DFT results

When Nb_W in a-Ru₄₆W₂₈N₂₆ (mean over sites) is calculated with PBEsol on r²SCAN geometries (remark: not checked against measurements; a learned potential made the glass; only 2 sites gave a value), the E_sub with μ_Nb and μ_W set to the bulk elements is -1.14 eV.
We ran PBEsol on anatase-phase TiO₂ with vanadium substituting for 4 of the titanium atoms and 1 titanium vacancy in 12 formula units (lowest arrangement found, stress-free, space group P1, the ideal anatase cell's axes a ≤ b) (remark: not checked against measurements; includes local shifts around the defects) and found that its polar displacement parallel to a averaged over titanium sites is 0.009 Å, its polar displacement parallel to b averaged over titanium sites is 0.007 Å and its avg. Ti polar shift ∥ c is 0.012 Å.
We ran PBEsol on the band of the Hf-O stretch of O bonded to Hf and Mo (mixed with the antisymmetric Hf-O stretch of O bonded to three Hf and Mo; Mo-O stretch of O bonded to three Hf and Mo; one mode per cell) at the reacting site before the step O-MoO2Cl* + H2O → O-MoO2(OH)* + HCl (earlier: MoO2Cl2 binds at O-H and loses Cl as HCl) on hydroxylated (-111) face of monoclinic-phase HfO₂ with singly coordinated OH at 2.3 nm⁻² and bridging OH at 2.3 nm⁻² (1.3 nm² cell) (remark: not checked against measurements; less sure, as it couples to atoms that were held) and found that its I_IR per cell (E ⊥ surface) is 12 km/mol.
We ran LAK ΔSCF on r²SCAN geometries on an O atom (neighbours Ga at 1.86 Å (which has 4 O), Zn at 1.88 Å (4 O), In at 2.10 Å (6 O)) in amorphous In-Ga-Zn oxide (In:Ga:Zn = 2:3:1) (defect-free, quenched sample 8) (remark: not checked against measurements; a learned potential made the glass) and found that its ΔE_B(O 1s) with respect to the pristine-film O average is -0.30 eV.
When interstitial oxygen near the interfaces of a HfO₂/SiO₂ bilayer dielectric on Si(110) (1.1 Å into the amorphous SiO2 from interface 1, the upper (110) face of Si against SiO2, bonded to 2 Si at charge 0, bonded to 2 Si at charge -2) is calculated with HSE06 (remark: one site in one model; its rebonding leaves an atom further out short of a bond; this method missed its lab check), the Fermi-contact term A_iso for Si-29, atom of highest spin density, q = -1 is -248.2 MHz.
When S on a lattice site in diamond (carbon) (charge +1, spin 1/2, about C3v symmetry, nucleus: C with 4 C at 1.54 to 1.56 Å, 2.83 Å from the atom with the most spin, mean of 3 alike) is calculated with HSE06, the smallest-magnitude principal value of the ¹³C hyperfine tensor is 11.0 MHz, the intermediate-magnitude principal value of the ¹³C hyperfine tensor is 11.4 MHz, the largest-magnitude principal component of the carbon-13 HFC tensor is 13.9 MHz and the core-polarization correction to the ¹³C Fermi-contact hyperfine coupling is 0.32 MHz.
When lead at the Σ9 (114)[1-10] symmetric tilt grain boundary in bcc molybdenum (one solute atom per 0.84 nm²) is calculated with RPBE (remark: the same calculation in r2SCAN missed its lab check), the energy change on moving the solute from a substitutional site in bulk Mo to the most stable segregation site is -1.87 eV.
We ran HSE06 on the Au-Fe pair (Au_Si–Feᵢ) in elemental silicon (charge +1, spin 1, about Cs symmetry, nucleus: Si with 4 Si at 2.35 to 2.41 Å and 1 Fe at 2.66 Å, 2.66 Å from the atom with the most spin) (remark: may be spin-contaminated; the isotropic part lacks core polarization) and found that its ²⁹Si isotropic hyperfine coupling constant is -7.08 MHz and its anisotropic ²⁹Si hyperfine constant b (A∥ = a + 2b) is -1.89 MHz.
We ran rev-vdW-DF2 on the reaction Ir(CH2CHCH2)(CO)3* → Ir(CH2CHCH)(CO)3* + H* on Ir(211) precovered with 7.7 CO per nm² (1.82 nm² cell) (remark: this method missed its lab check on clean surfaces' barriers; only an estimate, as no saddle converged; it binds differently on the clean surface) and found that its difference in gas-referenced transition-state energy between the covered and clean surfaces (covered − clean) is 1.53 eV.
When gallium(III) antimonide [F-43m] (in shear on (110) along [001], other stresses relaxed) is calculated with r²SCAN, the strain normal to the shear plane at 1.4% shear strain is 0.0 %, the strain normal to the shear plane at 3.5% shear strain is 0.0 %, the strain normal to the shear plane at 7% shear strain is 0.1 %, the strain normal to the shear plane at 10.5% shear strain is 0.1 %, the strain normal to the shear plane at 14% shear strain is 0.2 % and the strain normal to the shear plane at 17.5% shear strain is 0.3 %.
When the N-Y pair (N_O–Y_La) in A-type lanthanum sesquioxide (charge 0, spin 1/2, on the O site with 6 La at a mean 2.73 Å, about Cs symmetry, nucleus: N with 1 Y at 2.69 Å, 5 La at 2.71 to 2.87 Å and 2 O at 3.05 Å, part of the defect and with the most spin) is calculated with PBEsol on HSE06 geometries, the ¹⁴N isotropic hyperfine coupling constant is 13.4 MHz, the dipolar hyperfine coupling T of ¹⁴N (A∥ = A_iso + 2T) is 33.0 MHz, the ¹⁴N nuclear quadrupole coupling constant is 5.75 MHz and the ∫(ρ↑ − ρ↓) dV over the atom's Voronoi cell is 0.837 electrons.
We ran r²SCAN+rVV10 on a shorted capacitor of tetragonal (P42/nmc) Hf0.5Zr0.5O2 (100) between O-ended IrO2(100) electrodes (8 cation planes thick, ordered alloy, clamped to the polar phase's lattice, pseudocubic indices, fourfold axis in the plane along the polar phase's long axis, rutile IrO2 strained to fit the film, abrupt single-domain model, at the wider of its two interfaces) (remark: not checked against measurements; an electrode reconstructed; the film reconstructed here) and found that its density of atomic contacts across the interface between film-side O and electrode-side Ir is 7.6 per nm², its shortest distance from a film oxygen atom to an electrode iridium atom is 1.95 Å, its average O(film)–Ir(electrode) bond length is 1.99 Å, its density of atomic contacts across the interface between film-side Zr and electrode-side O is 3.8 per nm², its shortest distance from a film zirconium atom to an electrode oxygen atom is 2.05 Å and its average Zr(film)–O(electrode) bond length is 2.16 Å.
We ran ωB97M-V/SMD//B3LYP-D4 on the aqueous etch step in which H2O cleaves the Ge-Ge bond of Ge(GeH₃)₃-GeH₃ (cluster model of Ge) with assistance from H₃PO₄ (3 further explicit waters, etchant at 1 mol/L, direct path with no adduct) (remark: this method missed its lab check; ωB97M-V's barriers for Ge and SiGe are far above those from measured etch rates) and found that its gas-phase electronic energy term in the Gibbs free energy barrier ΔG‡ at 25 °C is 163.0 kJ/mol, its implicit-solvent correction to the activation free energy at 25 °C is -37.5 kJ/mol, its zero-point component ΔE_ZPE of the Gibbs activation energy at 25 °C is -4.3 kJ/mol, its thermal enthalpy component of the free energy barrier at 25 °C is 2.0 kJ/mol and its entropy term (-TΔS) of the free energy barrier at 25 °C is 53.5 kJ/mol.
We ran r²SCAN+rVV10 on a single Pb adatom on Al(100) (remark: this method missed its lab check on barriers) and found that its activation energy for adatom hopping along the easiest direction is 0.543 eV.
When a Ni substitutional on Si in zinc blende Si₀.₅Ge₀.₅ [F-43m] (an ordered alloy, charge -2, spin 1, about C3v symmetry, nucleus: Ge with 1 Ni at 2.33 Å and 3 Si at 2.39 to 2.41 Å, 2.33 Å from the atom with the most spin, mean of 3 alike) is calculated with DD-PBE0 on HSE06 geometries, the ∫(ρ↑ − ρ↓) dV over the atom's Voronoi cell is 0.118 electrons.
We ran RPBE//rev-vdW-DF2 on the decomposition of Ni(CH₂CHCH₂)₂* to Ni(CH₂CHCH₂)* + CH₂CHCH₂* on the (111) face of NiSi terminated by both nickel and silicon and carrying 7.8 Ni adatoms per square nanometer (1.16 nm² cell) (remark: an adsorbed state may be short-lived; the barrier may be far too high, as the path may not begin at the reactant's lowest pose) and found that its activation energy from the adsorbed reactant is 0.55 eV.
We ran HSE06 on r²SCAN geometries on an O atom (bonded to 2 Ga and 1 Zn; 3.56 Å from the defect) at interstitial H (charge -1; as a hydroxyl; nearest metals Ga at 2.4 Å, Ga at 2.6 Å, Ga at 2.8 Å, Ga at 2.9 Å and Ga at 3.1 Å) in Ga-Zn-O in the amorphous phase (Ga:Zn at. ratio 2:1) (remark: such values missed their lab check; a learned potential made the glass; metals trap two of the electrons) and found that its electric quadrupole coupling constant C_Q of the O-17 nucleus is 6.07 MHz.
We ran optB88-vdW//rev-vdW-DF2 on the reaction Co(CH2CHCH2)(CO)3* → Co(CH2CHCH)(CO)3* + H* on Si-terminated CoSi2(111) precovered with 2.7 N(CH3)2 per nm² (1.49 nm² cell) (remark: the same calculation in rev-vdW-DF2 missed its lab check on clean surfaces' barriers; any barrier to entering the layer is left out) and found that its E_a,app (from the gas-phase reactant) is -0.47 eV.
When the band of the rock of CH3 bonded to C (mixed with the rock of CH2 bonded to C and N; the lower in wavenumber of 2 such; one mode per cell) at the reacting site before the step N-Hf(NH2)(NEtMe)2* + NH3 → N-Hf(NH2)2(NEtMe)* + HNEtMe (earlier: Hf(NEtMe)4 binds at N-H and loses NEtMe as HNEtMe, then NH3 replaces the grafted group's NEtMe with NH2, releasing HNEtMe) on (0001)-oriented β-Si₃N₄ with 6.0 NH₂ and 6.0 NH surface species per nm² (1.5 nm² cell) is calculated with r²SCAN+rVV10 (remark: not checked against measurements), the I_IR per cell (E ⊥ surface) is 1.9 km/mol.
When a single Mg adatom on Rh(111) is calculated with RPBE (remark: the same calculation in r2SCAN+rVV10 missed its lab check on barriers), the activation energy for adatom hopping along the easiest direction is 0.077 eV.
When Ca on Ga's site next to Fe on Ga's site in wurtzite GaN [P63mc] (charge 0, spin 2, about Cs symmetry) is calculated with r²SCAN on HSE06 geometries, the combined contribution of all calcium atoms to the net spin magnetisation is 0.00 electrons, the combined contribution of all iron atoms to the net spin magnetisation is 3.40 electrons, the combined contribution of all gallium atoms to the net spin magnetisation is 0.14 electrons and the combined contribution of all nitrogen atoms to the net spin magnetisation is 0.46 electrons.
We ran r²SCAN on HSE06 geometries on the S-vacancy pair (S_N–Va_N) in aluminium nitride (charge +1, spin 1/2, about C1 symmetry, nucleus: Al with 3 N at 1.87 to 1.89 Å, 3.12 Å from the atom with the most spin) (remark: the isotropic part lacks core polarization) and found that its a_iso(²⁷Al) is 169 MHz and its ²⁷Al anisotropic hyperfine constant b (A∥ = a + 2b) is 13.7 MHz.
We ran r²SCAN on an In atom (bonded to 6 O; 3.94 Å from the defect) at an O vacancy holding one H (charge -1; as H on metal; the missing O was bonded to 2 In and 1 Ga; nearest metals Ga at 1.7 Å, In at 1.8 Å, In at 2.2 Å, Ga at 3.1 Å and Ga at 3.4 Å) in amorphous oxide with a metal composition of In:Ga:Zn = 3:2:1 (remark: not checked against measurements; a learned potential made the glass; it may ionize in a larger cell; metals trap two of the electrons, and in HSE06 such forms are almost never as stable as charge +1; without the cell's charged background, about 0.2 eV higher per unit of positive charge; with the core hole its sign may differ) and found that its initial-state In 1s core-level shift (CLS) from the mean In binding energy in the defect-free film is -0.09 eV and its initial-state ΔBE(In 1s) vs. the same atom without the defect is -0.34 eV.
When the Ti-vacancy pair (Ti_Mg–Va_O) in magnesium monoxide (in its lowest form at each charge) is calculated with DD-r²SCAN (remark: the supercell may bias an open shell's anisotropy; not checked against measurements), the minimum dE_f/dε over defect orientations for biaxial tensile strain in the (001) plane, q = +1, E_F at the VBM is -80 meV/%, the max. slope of formation energy vs. (001) biaxial tensile strain across orientational variants of the defect, q = +1, E_F = VBM is -43 meV/%, the rate of change of the formation energy with uniaxial-stress tensile strain along [110], q = +1, Fermi energy at the valence band edge, lowest value over orientations is -37 meV/% and the upper limit over orientations of the formation energy vs. tensile strain slope, uniaxial stress along [110], charge +1, Fermi energy at the valence band edge is -20 meV/%.